Formula  Case  Theory  Remark  Isotropic hyperfine constant a_iso of vanadium-51 [MHz]  A_dip(⁵¹V) (A∥ = A_iso + 2A_dip) [MHz]
4H-silicon carbide  complex of F incorporated on the C sublattice and vanadium incorporated on the Si sublattice, 4H polytype, charge 0, spin 1, on the hexagonal site of Si and the quasi-cubic site of C, about Cs symmetry, nucleus: V with 1 F at 1.95 Å and 3 C at 1.99 to 2.01 Å, part of the defect and with the most spin  HSE06 hybrid DFT  transition-metal guests' couplings missed their lab check; the orbital term is left out, and may be large  -60.9  -33.3
magnesium oxide  vanadium incorporated on the Mg sublattice, charge +2, spin 1/2, about D4h symmetry, nucleus: V with 6 O at 1.90 to 1.99 Å, part of the defect and with the most spin  r2SCAN on HSE06 geometries  transition-metal guests' couplings missed their lab check; the orbital term is left out, and may be large  -97.3  -102
silicon  complex of substitutional Au and a vanadium interstitial, charge +2, spin 1, about C2v symmetry, nucleus: V with 9 Si at 2.45 to 2.77 Å and 1 Au at 2.75 Å, part of the defect and with the most spin  r2SCAN on HSE06 geometries  transition-metal guests' couplings missed their lab check; the orbital term is left out, and may be large  -13.0  10.6